Calculated properties

| compound | symmetry | case | theory | remark | result | observed |
|---|---|---|---|---|---|---|
| β-ZrSi | - | - | r²SCAN+D3(BJ)-ATM | - | E_form -1.02 eV atom⁻¹ | ZrSi (phase not stated): formation enthalpy = -155 kJ/mol (298 K) |
| In4NAs3 | P-4m2 | P substituting for N, 1 in 4 | r2SCAN meta-GGA | - | lattice parameter a 4.178 angstrom; c lattice constant 11.65 angstrom; average distance from the impurity site to the 4 nearest atoms 2.601 angstrom; relative change in volume per atom 3.172 % | - |
| (110)-oriented tetragonal Sc3Cu2 surface | P4/mmm | 9.1 Å film | PET-OMat-S (machine-learned potential) | - | surface energy per unit area 1.05 J/m² | - |
| orthorhombic AlVO4 | Cmcm | - | DFT (PBEsol) | - | ε_s 9.3 | - |
| (11-20)-oriented rhombohedral Pb4SnSSe4 surface | R3m | 8.5 Å film | revTPSS | - | ionization potential (IP) 4.49 eV | - |
| TlBr | P63/mmc | - | GW (G₀W₀@r²SCAN) | - | computed lowest direct band-gap energy E_dir 3.601 eV | TlBr (CsCl structure, Pm-3m): smallest direct gap = 3.02 eV (4.2 K, X6+ to X6-) |
| CrAl2 | I41/amd | (001) surface, 11.5 Å film | r2SCAN meta-GGA | - | net spin moment 1.06 μ_B/atom | - |
| (10-10)-oriented hexagonal NbCu2 surface | P6_3/mmc | 8.4 Å film | r²SCAN+SOC | - | E_vac − E_F 4.12 eV | - |
| MgAgCl3 | R-3 | (10-11) surface, 10.7 Å film | r²SCAN+D3(BJ) | - | conduction band minimum below the vacuum level 3.58 eV | - |
| hexagonal Zr4GaC2P | P-6m2 | Zn atom occupying a Ga lattice site (ZnGa), 1 in 4 | BEEF-vdW | - | substitution energy 0.96 eV | - |
| (010)-oriented monoclinic KCN surface | Cc | 10.9 Å film | DFT (PBEsol) | - | computed lowest direct band-gap energy E_dir 5.074 eV | - |
| (100)-oriented tetragonal Nb2MoGa2 surface | P4/mbm | 10.1 Å film | optB88-vdW | - | E_vac − E_F 4.48 eV | - |
| SrCu2As2 | - | (100) film, about 11 Å thick (on the ordered crystal's own axes), with Ag for the outermost Cu | DFT-LDA | - | E_vac − E_F 4.19 eV | - |
| tetragonal Zr3Ge2 | P4/mbm | Hf atom occupying a Zr lattice site (HfZr) (4-fold site), 1 in 18 | DFT (PBEsol) | - | near-Fermi-level density of states (DOS, window half-width ≈ 0.4 eV) 0.699 states/eV per atom | - |
| (11-20)-oriented hexagonal Ti2VC surface | P6_3/mmc | 4.4 Å film | HSEsol | - | E_vac − E_F 3.40 eV | - |
| monoclinic In4AlN2As3 | Cm | - | HSE06 hybrid DFT | - | near-Fermi-level density of states (DOS, window half-width ≈ 0.4 eV) 0.081 states/eV per atom | - |
| (11-20)-oriented trigonal LiGeBiTe3 surface | P3m1 | 8.5 Å film | DFT-LDA | doubtful: it includes the strain energy of another functional's geometry | surface energy per unit area 0.43 J/m² | - |
| WNi3Zn2 | P4/mmm | (110) surface, 11.3 Å film | r2SCAN meta-GGA | - | surface energy per unit area 2.30 J/m² | - |
| orthorhombic ordered Si0.5Ge0.375Sn0.125 | Cmm2 | neutral Sn-site vacancy (VSn), 32-atom cell, from the pure elements | HSE06 hybrid DFT | doubtful: it includes the strain energy of another functional's geometry | defect formation energy 3.38 eV | - |
| Mg2ZrAgAuGa2 | P2/m | - | DFT (PBEsol) | - | near-Fermi-level density of states (DOS, window half-width ≈ 0.4 eV) 0.420 states/eV per atom; energy of mixing ΔE_mix (reference states: Mg2ZrAu2Ga2 and Mg2ZrAg2Ga2, both in space group R-3m) 1.685 meV per atom | - |
| Y3Pt2AgIn3 | P-62m | - | MACE-MPA-0 (machine-learned potential) | - | bulk modulus 88 GPa | - |
| orthorhombic Zr5CN4 | Immm | - | r2SCAN meta-GGA | - | mean atomic volume 12.3 Å3/atom | - |
| (10-11)-oriented rhombohedral KTaO3 surface | R-3 | 13.6 Å film | HISS | - | conduction band minimum below the vacuum level 0.97 eV | - |
| low-temperature orthorhombic NaCN | Pmmn | (001) surface, 4.9 Å film | HISS | - | computed lowest direct band-gap energy E_dir 7.529 eV | - |